DFT results

compound	case	method	remark	energy of the dissociated state (two OH groups) relative to the molecular state [eV]
one added water molecule (whole or as two hydroxyls) in amorphous In-Ga oxide (In:Ga = 1:5)	at a site beside a void where it rests at charge 0 as two hydroxyls, with O bonded to Ga at 1.89 Å, In at 2.20 Å, Ga at 2.26 Å, and O bonded to Ga at 1.93 Å, Ga at 1.94 Å	DFT-r2SCAN	a learned potential made the glass; not checked against measurements, and a related check on crystals missed; one site in one model	-0.67
absorbed moisture (a single H2O, molecular or as two -OH groups) in InGaZnO₄ quenched to the amorphous state at 3 K/ps	mean over sites beside voids	HISS	a learned potential made the glass; not checked against measurements, and a related check on crystals missed	-0.55
one added water molecule (whole or as two hydroxyls) in amorphous In-Ga oxide (In:Ga = 1:1)	at a site beside a void where it rests at charge 0 as two hydroxyls, with O bonded to In at 2.16 Å, In at 2.31 Å, In at 2.50 Å, and O bonded to Ga at 1.95 Å, In at 2.35 Å, In at 2.38 Å	HSE06 (relaxed in HSE06)	a learned potential made the glass; not checked against measurements, and a related check on crystals missed; one site in one model	-0.45
water molecule taken up intact or as two OH groups by an amorphous oxide of indium, gallium and zinc in the atomic ratio 4:1:1	at a site beside a void where it rests at charge 0 as two hydroxyls, with O bonded to Ga at 2.04 Å, In at 2.34 Å, In at 2.38 Å, and O bonded to In at 2.21 Å, In at 2.24 Å, In at 2.28 Å	HSE06 (relaxed in HSE06)	a learned potential made the glass; not checked against measurements, and a related check on crystals missed; one site in one model	-0.70
one added water molecule (whole or as two hydroxyls) in amorphous In-Ga oxide (In:Ga = 2:1)	at a site beside a void where it rests at charge 0 as two hydroxyls, with O bonded to In at 2.16 Å, In at 2.20 Å, In at 2.46 Å, and O bonded to Ga at 2.07 Å, Ga at 2.09 Å, In at 2.38 Å	HISS	a learned potential made the glass; not checked against measurements, and a related check on crystals missed; one site in one model	-0.84
water molecule taken up intact or as two OH groups by an amorphous oxide of indium, gallium and zinc in the atomic ratio 2:1:2	at a site beside a void where it rests at charge 0 as two hydroxyls, with O bonded to Zn at 1.90 Å, In at 2.18 Å, and O bonded to Zn at 2.06 Å, Zn at 2.16 Å, Zn at 2.22 Å	DFT-HSE06	a learned potential made the glass; not checked against measurements, and a related check on crystals missed; one site in one model; includes a lasting rearrangement of the glass	-0.19
one added water molecule (whole or as two hydroxyls) in amorphous Ga-Zn oxide (Ga:Zn = 1:5)	at a site beside a void where it rests at charge 0 as two hydroxyls, with O bonded to Zn at 2.02 Å, Zn at 2.03 Å, Zn at 2.22 Å, and O bonded to Zn at 1.99 Å, Zn at 2.03 Å, Zn at 2.08 Å	DFT-HSE06	a learned potential made the glass; not checked against measurements, and a related check on crystals missed; one site in one model; includes a lasting rearrangement of the glass	-0.86
one added water molecule (whole or as two hydroxyls) in amorphous In-Ga oxide (In:Ga = 1:2)	mean over sites beside voids	DD-PBE0	a learned potential made the glass; not checked against measurements, and a related check on crystals missed	-0.79
one added water molecule (whole or as two hydroxyls) in amorphous In-Ga-Zn oxide (In:Ga:Zn = 2:1:1)	mean over sites beside voids	DFT-r2SCAN	a learned potential made the glass; not checked against measurements, and a related check on crystals missed	-0.52
one added water molecule (whole or as two hydroxyls) in amorphous In2O3	at a site beside a void where it rests at charge 0 as two hydroxyls, with O bonded to In at 2.15 Å, In at 2.17 Å, In at 2.19 Å, and O bonded to In at 2.14 Å, In at 2.17 Å	DFT-r2SCAN	a learned potential made the glass; not checked against measurements, and a related check on crystals missed; one site in one model	-1.08
one added water molecule (whole or as two hydroxyls) in amorphous Ga-Zn oxide (Ga:Zn = 1:1)	at a site beside a void where it rests at charge 0 as two hydroxyls, with O bonded to Ga at 1.88 Å, Ga at 1.98 Å, and O bonded to Ga at 2.00 Å, Ga at 2.14 Å, Ga at 2.20 Å	DFT-r2SCAN	a learned potential made the glass; not checked against measurements, and a related check on crystals missed; one site in one model	-0.17
water molecule taken up intact or as two OH groups by an amorphous oxide of indium, gallium and zinc in the atomic ratio 3:1:2	at a site beside a void where it rests at charge 0 as two hydroxyls, with O bonded to Ga at 1.86 Å, Zn at 2.02 Å, and O bonded to In at 2.11 Å, In at 2.33 Å	HISS	a learned potential made the glass; not checked against measurements, and a related check on crystals missed; one site in one model	-0.94
one added water molecule (whole or as two hydroxyls) in amorphous In-Zn oxide (In:Zn = 1:3)	at a site beside a void where it rests at charge 0 as two hydroxyls, with O bonded to Zn at 1.95 Å, Zn at 2.09 Å, Zn at 2.13 Å, and O bonded to Zn at 2.01 Å, In at 2.19 Å, Zn at 2.46 Å	DFT-r2SCAN	a learned potential made the glass; not checked against measurements, and a related check on crystals missed; one site in one model; includes a lasting rearrangement of the glass	-0.72
one added water molecule (whole or as two hydroxyls) in amorphous In-Zn oxide (In:Zn = 1:2)	at a site beside a void where it rests at charge 0 as two hydroxyls, with O bonded to Zn at 1.99 Å, In at 2.18 Å, In at 2.36 Å, and O bonded to In at 2.20 Å, In at 2.21 Å, Zn at 2.46 Å	HSE06 (relaxed in HSE06)	a learned potential made the glass; not checked against measurements, and a related check on crystals missed; one site in one model	-0.87